## Ru3Si (Fm-3m)
SCAN+rVV10 results
density of states within about 0.2 eV of the Fermi energy: 0.970 states/eV per atom
mean carrier speed at the Fermi energy: 2.867 10⁵ m/s
spin polarisation in the vicinity of the Fermi level: 26.20 %
largest single-site spin moment (m_max): 1.524 Bohr magnetons

## Ni8CuAg (P4/m), on the lattice of Pt8CuAg
r²SCAN results
density of states within about 0.2 eV of the Fermi energy: 1.054 states/eV per atom
spin polarisation in the vicinity of the Fermi level: -70.54 %
largest single-site spin moment (m_max): 0.885 Bohr magnetons

## Ni2 Ru1 W5 (P4̄m2)
HSE results
density of states within about 0.2 eV of the Fermi energy: 0.539 states/eV per atom

## Pt1 Se4 Ta1 (C2/m)
rev-vdW-DF2 results
density of states within about 0.2 eV of the Fermi energy: 0.551 states/eV per atom

## O1 Sc2 Ti1 (P6₃/mmc), lattice fixed to that of Sc₂ZrO
HSE results
density of states within about 0.2 eV of the Fermi energy: 0.658 states/eV per atom

## TcF6 (R-3)
HSE06+D3(BJ) results
remark: doubtful: a missing or small moment may come from starting with too little spin, or none
density of states within about 0.2 eV of the Fermi energy: 0.700 states/eV per atom

## C1 Hf2 In2 (R3̄m)
HSE results
density of states within about 0.2 eV of the Fermi energy: 0.287 states/eV per atom

## titanium triselenide (Cmcm), -2.4% (010) biaxial strain
HSE06+D3(BJ) results
density of states within about 0.2 eV of the Fermi energy: 0.061 states/eV per atom

## Zr₂GeC MAX phase (P6₃/mmc)
HSE results
density of states within about 0.2 eV of the Fermi energy: 0.277 states/eV per atom
modulus of rigidity (Hill average): 101.4 GPa
Hill-averaged Young's modulus: 249.4 GPa
elastic constant C11: 280.1 GPa
elastic constant C12: 74.95 GPa
elastic constant C13: 100.1 GPa

## Fe2 Sb3 (R3̄c)
HSE results
density of states within about 0.2 eV of the Fermi energy: 0.296 states/eV per atom
spin polarisation in the vicinity of the Fermi level: 16.02 %
largest single-site spin moment (m_max): 3.067 Bohr magnetons

## NiSi (Pmmn)
vdW-DF-cx results
density of states within about 0.2 eV of the Fermi energy: 0.276 states/eV per atom
mean carrier speed at the Fermi energy: 5.875 10⁵ m/s

## antiperovskite FeCo₃N
SCAN results
density of states within about 0.2 eV of the Fermi energy: 0.586 states/eV per atom
spin polarisation in the vicinity of the Fermi level: -73.19 %
largest single-site spin moment (m_max): 3.223 Bohr magnetons

## Cr2TaMoC4 (Pmm2), -1.5% uniaxial strain along [010]
r²SCAN results
density of states within about 0.2 eV of the Fermi energy: 0.483 states/eV per atom
E_strain: 5.167 meV atom⁻¹
uniaxial tensile stress (negative in compression): -11.02 GPa

## C4 Pb1 Si4 Sn1 (Cm)
GGA-PBEsol results
density of states within about 0.2 eV of the Fermi energy: 0.156 states/eV per atom

## In3 Sc1 Ti2 (Cmmm)
r²SCAN results
density of states within about 0.2 eV of the Fermi energy: 0.874 states/eV per atom

## delafossite PdCoO2 (R-3m), +1.2% shear strain between [1-100] and [0001]
GGA-PBEsol results
density of states within about 0.2 eV of the Fermi energy: 0.169 states/eV per atom
mean carrier speed at the Fermi energy: 5.061 10⁵ m/s
E_strain: 0.277 meV atom⁻¹
shear component of the stress tensor: 0.729 GPa

## Li1 O6 Ti1 Zr2 (I4/m), lattice fixed to that of LiTiPb₂O₆
DFT-LDA results
density of states within about 0.2 eV of the Fermi energy: 0.416 states/eV per atom
largest single-site spin moment (m_max): 0.000 Bohr magnetons

## Ag1 La1 N1 Zr1 (Cmcm), -1% (100) biaxial strain
r²SCAN results
density of states within about 0.2 eV of the Fermi energy: 0.556 states/eV per atom
E_strain: 2.820 meV atom⁻¹
average in-plane stress (σxx + σyy)/2 (tensile > 0): -2.123 GPa

## Ba1 Pd2 Si1 (Pmmn)
GGA-PBEsol results
density of states within about 0.2 eV of the Fermi energy: 0.414 states/eV per atom

## Ti5MoRh4 (P4/mmm)
SCAN results
density of states within about 0.2 eV of the Fermi energy: 0.815 states/eV per atom

## Te2 V5 (I4/mmm)
HSE06+D3(BJ) results
density of states within about 0.2 eV of the Fermi energy: 0.560 states/eV per atom

## Sr2Zn3Al (P-6m2), -2% biaxial strain in the (11-20) plane
GGA-PBEsol results
density of states within about 0.2 eV of the Fermi energy: 0.667 states/eV per atom
average in-plane stress (σxx + σyy)/2 (tensile > 0): -1.663 GPa

## In1 Nb3 (Pm3̄n), biaxially strained by +2% in the (001) plane, cell otherwise fixed
SCAN results
density of states within about 0.2 eV of the Fermi energy: 1.497 states/eV per atom

## Pt3S4 (C2/m)
SCAN+rVV10 results
density of states within about 0.2 eV of the Fermi energy: 0.361 states/eV per atom

## Hf3TiPt6 (Amm2), +1% biaxial strain in the (001) plane, other dimensions held
r²SCAN results
density of states within about 0.2 eV of the Fermi energy: 0.476 states/eV per atom
E_strain: 4.732 meV atom⁻¹
average in-plane stress (σxx + σyy)/2 (tensile > 0): 4.472 GPa

## Cu1 Ge1 (Immm)
HSE results
density of states within about 0.2 eV of the Fermi energy: 0.240 states/eV per atom
mean carrier speed at the Fermi energy: 10.56 10⁵ m/s

## Rh2Ir3Pt3 (C222)
HSE results
density of states within about 0.2 eV of the Fermi energy: 0.879 states/eV per atom

## Co2 Cu2 Pt1 (R3̄m)
r²SCAN-L results
density of states within about 0.2 eV of the Fermi energy: 0.828 states/eV per atom
spin polarisation in the vicinity of the Fermi level: -63.45 %
largest single-site spin moment (m_max): 1.793 Bohr magnetons

## Sn2Hg2SSeTe2 (R3m)
BEEF-vdW results
density of states within about 0.2 eV of the Fermi energy: 0.229 states/eV per atom

## CdO (Fm-3m), +0.8% biaxial strain in the (001) plane
optB86b-vdW results
density of states within about 0.2 eV of the Fermi energy: 0.232 states/eV per atom
mean carrier speed at the Fermi energy: 2.171 10⁵ m/s
E_strain: 0.897 meV atom⁻¹
average in-plane stress (σxx + σyy)/2 (tensile > 0): 1.554 GPa

## Cr2B (I4/mcm), +2% uniaxial strain along [001]
DFT-LDA results
density of states within about 0.2 eV of the Fermi energy: 0.873 states/eV per atom
E_strain: 4.378 meV atom⁻¹
uniaxial tensile stress (negative in compression): 8.027 GPa

## Al3 Au1 Ge2 In3 (P6̄2m)
r²SCAN+SOC results
remark: doubtful
density of states within about 0.2 eV of the Fermi energy: 0.325 states/eV per atom